crystal  symmetry  case  functional  remark  result
Ge7C  Imm2  -  LDA+U  -  computed energy separation between the highest filled and lowest empty states 0.000 eV
PdAuBi₆(112̄0) surface  No. 148  thickness t = 3.5 Å  HSE06  doubtful  average DOS within approximately ±0.2 eV of the Fermi level 0.471 states/eV per atom
Rh3Cu  P-6m2  neutral Rh vacancy (next to 12 Rh), 36-atom cell  HSE06  doubtful: the average over energy may be far from the value at the Fermi level itself, and can even change the other way  average DOS within approximately ±0.4 eV of the Fermi level 1.015 states/eV per atom
W2Se3Te  P-6m2  neutral W vacancy (site 1 of 3), 36-atom cell  r²SCAN+rVV10  doubtful: the moment doesn't fit the electron count, so bands are partly filled on this k-mesh  total magnetization of the cell 0.706 μ_B; largest single-site spin moment (m_max) 0.065 μ_B
HfZr3Au2  P4mm  -  PBEsol  -  heat of formation -0.4 eV atom⁻¹
NaAgF2  P63/mmc  neutral Ag vacancy, 32-atom cell  PBEsol  -  mean radial shift ⟨Δr⟩ of the defect's first neighbours (negative if inward) 0.063 Å; greatest distance moved by any host atom 0.720 Å
In₃Se₄  -  neutral In vacancy defect (6-fold site) in a sheet, 28 atoms/cell  HSE06  doubtful  vacuum work function 5.7 eV
In₆TeS₃Se₂  No. 8  atomically thin sheet, 1-layer  rev-vdW-DF2  doubtful  EA 4.8 eV
Mn₂CoZn(110) surface  No. 216  thickness t = 8.0 Å  r²SCAN  doubtful  vacuum work function 4.4 eV
SrAuGa₂Sn(100) surface  No. 44  thickness t = 8.7 Å  LDA  doubtful: it includes the strain energy of another functional's geometry  surface formation energy 0.9 J/m2
FeNiGa6  Pmn21  -  LDA  -  average DOS within approximately ±0.4 eV of the Fermi level 0.347 states/eV per atom
Ga₆AlAs₇  No. 5  neutral interstitial F, 56-site supercell, all Δμ = 0 relative to the elemental phases  r²SCAN  -  defect formation enthalpy ΔHf -2.3 eV